DFT results

Crystal & Case & Method & Shortest nonbonded H···F distance between adsorbate H and surface F [Å] & Largest change in Co-Co bond length on adsorption [Å] \\
\hline
dicobalt hexacarbonyl tert-butylacetylene adsorbed on fluorinated α-Al2O3(0001), with 15.3 bridging F per nm² & coverage 0.73 per nm², intact & r²SCAN+rVV10 & 2.31 & 0.011 \\